Computed values

hexagonal BaS₆SrZr₂ (space group P-6m2, hexagonal), on the lattice of BaSrTi2S6 by DFT-PBE → density of states N(E) averaged over approximately EF ± 0.2 eV 0.186 states/eV per atom